When a Zn atom (bonded to 4 O; 2.58 Å from the defect) at interstitial H (charge +1; as a hydroxyl; nearest metals Ga at 2.4 Å, Zn at 2.6 Å, Ga at 3.2 Å, Zn at 3.4 Å and Zn at 3.6 Å) in amorphous ternary oxide containing gallium and zinc in a mole ratio of 1 to 1 is calculated with HSE06 on r2SCAN geometries (remark: such values missed their lab check; a learned potential made the glass; includes a lasting rearrangement of the glass), the ⁶⁷Zn C_Q is -13.4 MHz. When Sb on Hf's site in HfSiO4 (space group I41/amd) (charge -2, spin 1/2, about D2d symmetry) is calculated with PBEsol on HSE06 geometries (remark: this charge is never the stable one), the spin population summed over all Hf atoms is 0.13 electrons, the spin population summed over all O atoms is 0.43 electrons, the spin population summed over all Sb atoms is 0.39 electrons and the spin population summed over all Si atoms is 0.04 electrons. We ran PBEsol on HSE06 geometries on a substitutional vanadium impurity at the Zr site in baddeleyite (zirconium dioxide) (charge -1, spin 1, about C1 symmetry, nucleus: O with 2 Zr at 2.03 to 2.11 Å and 1 V at 2.05 Å, 2.05 Å from the atom with the most spin) and found that its isotropic ¹⁷O hyperfine constant A_iso is 4.36 MHz, its ¹⁷O dipolar hyperfine coupling T (A∥ = a_iso + 2T) is 1.45 MHz, its C_Q(¹⁷O) is -1.99 MHz and its Voronoi atomic spin population ρ is 0.030 electrons. When the reaction of Mo(OH)3F3 with H2O to form Mo(OH)4F2 and HF in the gas phase is calculated with transition-state theory with Eckart tunneling on ωB97M-V//ωB97X-D3(BJ) (remark: this method missed its lab check on rates), the log₁₀ of the rate coefficient in cm³ molecule⁻¹ s⁻¹ at 100 °C in the high-pressure limit is -20.4, the log₁₀ of the rate coefficient in cm³ molecule⁻¹ s⁻¹ at 200 °C in the high-pressure limit is -19.1, the log₁₀ of the rate coefficient in cm³ molecule⁻¹ s⁻¹ at 300 °C in the high-pressure limit is -18.2 and the log₁₀ of the rate coefficient in cm³ molecule⁻¹ s⁻¹ at 400 °C in the high-pressure limit is -17.6. When Be on Al's site next to Sc on Al's site in wurtzite AlN (space group P63mc) (charge +1, spin 1, about C1 symmetry, nucleus: Al with 4 N at 1.87 to 1.89 Å, 1.89 Å from the atom with the most spin) is calculated with PBEsol on HSE06 geometries (remark: not a gapped ground state in this method), the ²⁷Al quadrupolar coupling constant is 4.36 MHz and the Voronoi atomic spin population ρ is 0.001 electrons. When a defect pair of a substitutional C impurity at the O site and a substitutional W impurity at the Hf site in monoclinic hafnia (space group P21/c, #14) (charge 0, on the O site with 3 Hf at 2.04 to 2.14 Å, atom: W with 1 C at 1.77 Å and 6 O at 2.02 to 2.47 Å, part of the defect) is calculated with r2SCAN ΔSCF (remark: such values missed their lab check, which had only other elements), the W 4f core-level shift with respect to W_Hf in the +2 charge state is -3.06 eV, the W 4f initial-state CLS vs. W_Hf (q = +2) is -3.09 eV and the final-state component of the W 4f CLS (vs. W_Hf with q = +2) is 0.03 eV. When the ligand transfer F* + B(CH3)3 → CH3* + BF(CH3)2, which hands CH3 to a top Al atom (originally bonded to 5 F) on α-AlF3(01-12) at its fivefold-coordinated site (1.92 nm² cell) is calculated with r2SCAN+rVV10 (remark: not checked against measurements), the adsorption energy before reaction (negative if bound) is -0.74 eV, the net reaction energy including product desorption, relative to the separated reactants is 1.25 eV, the reaction energy with products still adsorbed, relative to the separated reactants is -0.17 eV and the reaction energy of the product desorption step is 1.42 eV. We ran HSE06 ΔSCF on r2SCAN+rVV10 geometries on an I atom (bonded to Zn of the surface; accepting an H bond from O; one of 2 alike) of reacted SiH2I2 (split into SiH2 (on O) and 2 × I (on Zn)) on (0001)-oriented wurtzite-phase ZnO, surface-hydroxylated to 5.6 bridging OH groups/nm² (coverage 0.92 per nm²) (remark: not checked against measurements; the slab has an unscreened polarization field; other products may be lower) and found that its I 3d5/2 BE shift (reference: I attached to Si in SiH2I2 vapor) is -4.18 eV. We ran LAK on r2SCAN geometries on an O atom (bonded to 3 In; 2.78 Å from the defect) at an O vacancy (charge 0; the missing O was bonded to 3 In; nearest metals In at 1.6 Å, In at 1.9 Å, In at 2.3 Å, In at 3.3 Å and In at 3.5 Å) in amorphous In-Ga oxide (In:Ga = 2:1) (remark: such values missed their lab check; a learned potential made the glass) and found that its C_Q (e²qQ/h) of ¹⁷O is 5.42 MHz. We ran r2SCAN on r2SCAN+rVV10 geometries on the reaction Si-O + CH3OH → Si-OCH3 + H-O of one molecule with one Si-O bond in Si2N2O glass (at one 1.64 Å bond picked as typical, with the attacked Si bonded to 1 O and 3 N, and the leaving O to 2 Si at an angle of 114° to the bond) (remark: barely checked against measurements; a learned potential made the glass; probably about 0.2 eV too low, to judge by coupled cluster on molecules; the attacked bond doesn't fully break; a higher saddle may lie on the way) and found that its saddle-point energy (isolated molecule + pristine glass taken as zero) is 3.81 eV. When an O atom (bonded to 2 In and 1 Ga; 2.87 Å from the defect) at interstitial H (charge -1; as H on metal; nearest metals In at 1.9 Å, In at 1.9 Å, Zn at 2.3 Å, In at 2.7 Å and Ga at 3.3 Å) in amorphous In-Ga-Zn-O (In:Ga:Zn = 3:2:1) is calculated with DFT-r2SCAN (remark: such values missed their lab check; a learned potential made the glass; usually not the lowest form at this charge), the C_Q (e²qQ/h) of ¹⁷O is 4.84 MHz and the η_Q is 0.66. We ran DD-RSH-CAM on vanadium (V, which isn't a vacancy) on Nb's site in ferroelectric LiNbO3 (space group R3c) (remark: this method missed its lab check on levels) and found that its ZPL (h⁺ capture at q = -1) is 3.22 eV, its Franck–Condon shift for hole capture at charge -1 is 1.49 eV, its ⟨ħω⟩ (h⁺ capture, initial q = -1) is 77 meV, its Huang–Rhys factor S (lower bound, hole capture, q = -1) is 19.4, its classical hole capture barrier (q = -1) is 0.50 eV and its free-to-bound emission peak (radiative hole capture, initial q = -1) is 1.72 eV. When the etch step *AsH2 + *AsH → *As + AsH3(g) (AsH3 forming from AsH2 and a neighbouring AsH; once the site has reacted with 3 HCl) on clean GaAs(110) surface (1.35 nm² cell) is calculated with r2SCAN+rVV10, the change in outward dipole moment per cell from the initial surface to the transition state is -0.01 e Å. We ran RPBE//rev-vdW-DF2 on the reaction HCN* → CH* + N* on Si-terminated tetragonal WSi2(112) precovered with 14.5 Si per nm² (1.24 nm² cell) (remark: an adsorbed state may be short-lived; the surface itself rearranges; the search may have missed a lower arrangement of the layer) and found that its barrier height from the adsorbed reactant to the transition state is 0.40 eV. We ran RPBE on cobalt diffusion along the coincidence-site-lattice interface between iridium (111) and titanium-terminated TiN(111) (matched at 16:13 surface cells, rotated by 13.9°, TiN strained by 0.8% and 0.8%) (remark: the same calculation in r2SCAN missed its lab check; an idealized interface) and found that its ΔE_sub of Co relative to the most stable Co state there is 0.00 eV and its E(Co_Ir + V_Ir pair) − E(most stable Co state there) is 1.24 eV. We ran DFT-r2SCAN on an O atom (bonded to 3 Ga; 3.37 Å from the defect) at an O vacancy with one H 2.9 Å away (charge -1; as H on metal; the missing O was bonded to 2 In, 1 Ga and 1 Zn; the metals nearest to the vacant site are Ga at 1.6 Å, In at 1.9 Å, Zn at 2.3 Å, In at 2.3 Å and Zn at 3.0 Å) in amorphous In-Ga-Zn-O (In:Ga:Zn = 2:1:1) (remark: not checked against measurements; a learned potential made the glass; it may ionize in a larger cell; metals trap two of the electrons, and in HSE06 such forms are almost never as stable as charge +1; without the cell's charged background, about 0.2 eV higher per unit of positive charge; with the core hole its sign may differ) and found that its initial-state O 1s binding energy relative to the average for oxygen in the defect-free film is 0.01 eV and its O 1s BE shift (initial state only, same atom, defective minus pristine) is -0.11 eV. When a Zn atom (bonded to 4 O at 1.88 to 2.13 Å) in amorphous In-Ga-Zn-O (In:Ga:Zn = 3:1:1) (defect-free, quenched sample 8) is calculated with DFT-r2SCAN (remark: such values missed their lab check; a learned potential made the glass; the sign means little, as η is near 1), the ⁶⁷Zn C_Q is 26.7 MHz and the η_Q is 0.91. When the removal of one surface atom as YF3(g) on bixbyite-type Y2O3(111) prefluorinated with 3.1 F/nm² in bridge sites, after uptake of 2.1 HF/nm² (1.94 nm² cell) is calculated with rev-vdW-DF2//r2SCAN+rVV10 (remark: not checked against measurements; an upper bound), the energy cost of removal at the easiest site found, with any ligands abstracted from the surface is 7.27 eV. When the bond-breaking step CH3CH2OH* → CH3CH2O* + hydrogen adatom on ruthenium (0001) with a preadsorbed CH2CHCH2 density of 2.9 nm⁻² (1.02 nm² cell) is calculated with rev-vdW-DF2 (remark: this method missed its lab check on clean surfaces' barriers), the barrier height from the adsorbed reactant to the transition state is 0.50 eV and the activation energy of the reverse reaction from the separately adsorbed products is 1.25 eV. When a defect pair of a substitutional Zr impurity at the Ga site and an O vacancy defect in β-gallium(III) oxide (space group C2/m, #12) (on the Ga site with 6 O neighbours at a mean 2.00 Å and the O site with 4 Ga neighbours at a mean 2.01 Å, net spin 1 μB at charge +2 and 0 μB at charge +1, in a metastable form at charge +2 and +1) is calculated with r2SCAN + one-dimensional multiphonon theory with HSE06 coupling (remark: one charge is never the lowest (negative U); the pair isn't bound at some charges; the host also self-traps holes; the repulsion is overstated; such values missed their lab check badly, and real capture can be far faster), the hole capture cross section by direct multiphonon emission at 300 K for the defect in charge state +1 is 2.5e-21 cm². When wurtzite Al0.75Sc0.25N with C on 2.08% of the anion sites and O on 2.08% of the anion sites (stress-free, one quasi-random Al36Sc12CN46O cell, lowest unconstrained path found for polarization reversal in 48 formula units) is calculated with HSE06 on r2SCAN+rVV10 geometries (remark: not checked against measurements), the polarization reversal barrier is 65.7 meV per formula unit. When the band of the skeletal bend at C bonded to O and Ru (mixed with the skeletal bend at Ru bonded to six C and O; the highest in wavenumber of 3 such; one mode per cell) at the reacting site after the step Ru(dmbd)(CO)3 → Ru(dmbd)(CO)2* + CO (dmbd = 2,3-dimethylbutadiene) on hydroxylated α-Al2O3(0001) (15.3 bridging OH/nm²) (1.4 nm² cell) is calculated with rev-vdW-DF2 (remark: such values missed their lab check in r2SCAN+rVV10; the product may have lower forms), the vibrational frequency in the harmonic approximation is 584 cm⁻¹. When an N vacancy near the interface of pseudomorphic Al0.5Ga0.5N on GaN(0001) (0.9 Å into the GaN from interface 2, the N face, (000-1), of GaN against Al0.5Ga0.5N, at a site bonded to 1 Al + 3 Ga) is calculated with DFT-HSE06 (remark: one site in one model), the net spin moment, q = -1 is 0.00 μB and the nearest Ga–Ga spacing across the vacancy for q = -1 is 2.66 Å. When the band of the in-plane vibration of H bonded to three Mo (mixed with the up-and-down vibration of H bonded to three Mo; 2 modes per cell) at the reacting site after the step OMe* → H2C=O* + H* (earlier: OMe is adsorbed alone) on clean Mo(110) (1.1 nm² cell) is calculated with rev-vdW-DF2 (remark: such values missed their lab check in r2SCAN+rVV10; the product may have lower forms), the intensity-weighted average harmonic wavenumber is 797 cm⁻¹.